Computed values

A surface O atom (bonded to Si, and to Al of the adsorbate; 1.8 Å below the adsorbate-free surface's top heavy atom) beside reacted AlMe2(OiPr) (inserted into a surface Si-O bond) on dried a-SiO2 slab with a free OH coverage of 1.4 nm⁻² and strained Si exposed at the surface (areal coverage of 0.69 per square nanometer) was studied in PBEsol ΔSCF on r2SCAN+rVV10 geometries (remark: its lab check passed, but had no case like this; one small patch, and a learned potential made the glass; the surface is metastable, as it has a lower form; other products may be lower), where its O 1s BE (vs. E_vac of the adsorbate-free surface, one-point calibration to experiment) equals 536.72 eV and its E_B(O 1s) − E_B(substrate O 1s) equals -1.46 eV.